{"formula": "Sc-Pt-Al compound ScPtAl", "sg": "Pnma", "case": "(001) face, 7.5 Å film", "xc": "HSE12s+SOC", "E_vac − EF [eV]": 3.61}
{"formula": "Mg₂AlGaTe₂Se₃", "sg": "C2/m", "xc": "rev-vdW-DF2", "V/N [Å3/atom]": 25.8}
{"formula": "ordered Ga₀.₂Al₀.₈As", "sg": "I4̄m2", "xc": "r2SCAN+D4", "hole effective mass (harmonic mean over directions) [m_0]": 0.244}
{"formula": "HfTi₂SiO₈(010) surface", "sg": "Cmm2", "case": "9.7 Å film", "xc": "PBEsol", "CBM depth below vacuum [eV]": 5.86}
{"formula": "beta-MgMoO₄", "sg": "C2/m", "case": "P at the Mg position (PMg) (site 2 of 2), 1 in 4", "xc": "optB88-vdW", "total magnetic moment per cell [μ_B]": 1, "largest atomic spin magnetic moment [μ_B]": 0.328}
{"formula": "Co-Pt-Ni compound Co₂Pt₄Ni₃", "sg": "C2/m", "xc": "PET-OMat-S (machine-learned potential)", "formation energy from the elements [eV atom⁻¹]": -0.09}
{"formula": "Ti3Ru4Zn", "sg": "R-3m", "case": "(11-20) surface, 6.4 Å film", "xc": "r²SCAN", "density of states N(E) averaged over approximately EF ± 0.2 eV [states/eV per atom]": 0.709}
{"formula": "Cu₂TeCl₆", "sg": "R3̄", "case": "2D sheet, 2 layers", "xc": "LDA", "CBM depth below vacuum [eV]": 4.57}
{"formula": "Zr4IrRhCo2", "sg": "Amm2", "xc": "PBEsol", "V/N [Å3/atom]": 16.9}
{"formula": "ordered InTe₀.₅Se₀.₅(112̄0) surface", "sg": "R3̄m", "case": "4.2 Å film", "xc": "PBEsol", "E_vac − EF [eV]": 4.83}
{"formula": "LiMnBO3", "sg": "P-6", "case": "Zn substituting for Li, 1 in 6", "xc": "r²SCAN", "remark": "not the ground state; doubtful: the moment doesn't fit the electron count, so bands are partly filled on this k-mesh", "computed widest gap in the density of states around EF [eV]": 1.800, "computed highest occupied to lowest unoccupied eigenvalue gap [eV]": 0.000}
{"formula": "In₄Ga₂P₃As₃", "sg": "P4̄m2", "case": "neutral In-on-As antisite defect (InAs) (next to 4 Ga), 24-atom cell", "xc": "PBEsol", "computed highest occupied to lowest unoccupied eigenvalue gap [eV]": 0.000}
{"formula": "Fr2CrSe2", "sg": "Ibam", "case": "Li substituting for Cr, 1 in 6", "xc": "r²SCAN", "remark": "doubtful: it includes the strain energy of another functional's geometry", "substitutional energy [eV]": -1.62}
{"formula": "Pt₅NiGe₃ (platinum nickel germanide)", "sg": "Amm2", "case": "(010) face, 5.8 Å film", "xc": "PET-OMat-S (machine-learned potential)", "E_surf [J/m²]": 1.10}
{"formula": "Hf₄ZrSe₈Te₂", "sg": "P3m1", "case": "neutral vacant Hf site (VHf) (site 2 of 4), 45-atom cell", "xc": "r2SCAN+D3(BJ)-ATM", "density of states N(E) averaged over approximately EF ± 0.4 eV [states/eV per atom]": 0.137}
{"formula": "Ta₃Te₂ (tantalum telluride)", "sg": "I4/mmm", "case": "2D sheet, 2 layers", "xc": "rMS-RPBEl", "remark": "doubtful", "E_vac − EF [eV]": 3.57}
{"formula": "chalcopyrite CdSnAs₂", "case": "Cu at the Sn position (CuSn), 1 in 8", "xc": "HSE06", "remark": "doubtful: it includes the strain energy of another functional's geometry", "substitutional energy [eV]": 2.48}
{"formula": "Li₂CaAg₂As₂ (lithium calcium silver arsenide)", "sg": "R3̄m", "case": "(101̄1) face, 11.2 Å film", "xc": "r²SCAN", "CBM depth below vacuum [eV]": 3.23}
{"formula": "SrCa₃Al₄O₁₀ (strontium calcium aluminum oxide)", "sg": "P1", "xc": "HSE06", "computed bandgap [eV]": 5.18}
{"formula": "Sc2TiVO6", "sg": "R3", "case": "Hf substituting for Sc (site 2 of 2), 25% Hf", "xc": "r²SCAN", "remark": "not the ground state; doubtful: the run may have ended in a false, metastable or unconverged electronic or spin state", "total magnetic moment per cell [μ_B]": 7}
{"formula": "L12 Pt₃Ag(311) surface", "sg": "Pm3̄m", "case": "5.9 Å film", "xc": "r2SCAN+SOC", "E_surf [J/m²]": 1.79}
{"formula": "Be₂Zn₂Te₃S", "sg": "Cm", "xc": "PBEsol", "hole effective mass (harmonic mean over directions) [m_0]": 0.265, "VRH shear modulus G [GPa]": 30.58, "Young's modulus E in the Hill approximation [GPa]": 78.20, "highest phonon frequency at q = 0 for the cell used in the calculation [cm^-1]": 482.9, "ΔE_mix vs. R3m BeZnTe₂ and R3m BeZnS₂ [meV atom⁻¹]": 79.09, "Voigt-Reuss-Hill Poisson ratio ν_VRH": 0.279}
{"formula": "Ca-Au-Al compound CaAuAl", "sg": "P4/nmm", "case": "(100) face, 19.3 Å film", "xc": "r²SCAN", "computed bandgap [eV]": 0.00}
{"formula": "SiS", "case": "neutral S-on-Si antisite defect (SSi) in a sheet, 48-atom cell", "xc": "r²SCAN", "vertical height h between the lowest and highest atoms [Å]": 4.699, "average outward relaxation of the first-neighbor shell around the defect [Å]": 0.295, "greatest distance moved by any host atom [Å]": 0.608}
{"formula": "FrLuS₂ (francium lutetium sulfide)", "case": "film, in (112̄0) orientation,, about 8 Å thick (on the ordered crystal's own axes)", "xc": "HISS", "IP [eV]": 5.08}
{"formula": "CrAlF₆ (chromium aluminum fluoride)", "sg": "P3̄1c", "case": "Hg at the Al position (HgAl), 1 in 6", "xc": "PBEsol", "total magnetic moment per cell [μ_B]": 17, "largest atomic spin magnetic moment [μ_B]": 2.311}
{"formula": "CaFeC (calcium iron carbide)", "sg": "P4/nmm", "xc": "PBEsol", "minimum optical phonon frequency ω_min at the Γ point (imaginary modes negative) [cm^-1]": 112.8}
{"formula": "In₅NP₄", "sg": "I4̄", "case": "Ge at the P position (GeP), 1 in 16", "xc": "HSE06", "computed widest gap in the density of states around EF [eV]": 0.544, "computed highest occupied to lowest unoccupied eigenvalue gap [eV]": 0.000}
{"formula": "Ir₂S₃ (iridium sulfide)", "sg": "Pbcn", "xc": "HSE06", "remark": "doubtful: it includes the strain energy of another functional's geometry", "formation energy from the elements [eV atom⁻¹]": -0.57, "experiment": "formation enthalpy -234 kJ/mol"}
{"formula": "YCuBC", "sg": "P4/nmm", "case": "(100) surface, 5.3 Å film", "xc": "PBEsol", "density of states N(E) averaged over approximately EF ± 0.2 eV [states/eV per atom]": 0.269}
{"formula": "MnPt2Zn8", "sg": "Immm", "case": "(010) surface, 3.5 Å film", "xc": "r2SCAN+rVV10", "remark": "not the ground state", "E_surf [J/m²]": 1.19}
{"formula": "BaMgAsF", "case": "film, in (100) orientation,, about 11 Å thick (on the ordered crystal's own axes), with P for the outermost As", "xc": "HLE16", "IP [eV]": 4.28}